DFT results

rhombohedral Sc₂B₂N (R3̄m) by r²SCAN -> r2SCAN square-wire resistivity ρ (w = 8 nm, T = 300 K) 33.0 μΩ cm, weight resistivity due to phonon scattering (T = 300 K) 70.2 μΩ cm g/cm³
rhombohedral AlNb₆Ta (R3̄m) by r²SCAN -> r2SCAN square-wire resistivity ρ (w = 8 nm, T = 300 K) 48.7 μΩ cm